Simulation summary

When the (101) IrLaZn surface (Pnma, no. 62) is calculated with PET-MAD, on structures that it relaxed and DFT didn't (remark: on (101), nearest to Ir and La), the energy of CH4's fragments side by side by a learned potential, which relaxed the structures is -0.46 eV. We ran PET-MAD, on structures that it relaxed and DFT didn't on the (103) Ni2P2Sm surface (I4/mmm, no. 139) (remark: on (103), nearest to P and Sm) and found that its energy of CH4's fragments side by side by a learned potential, which relaxed the structures is 0.98 eV. When the (210) RuThZn surface (Pnma, no. 62) is calculated with PET-MAD, on structures that it relaxed and DFT didn't (remark: on (210), nearest to Ru and Th), the energy of CH4's fragments side by side by a learned potential, which relaxed the structures is -0.04 eV. When the (010) ErGa2Pd surface (Cmcm, no. 63) is calculated with PET-MAD, on structures that it relaxed and DFT didn't (remark: on (010), nearest to Er and Ga), the energy of CH4's fragments side by side by a learned potential, which relaxed the structures is 0.40 eV.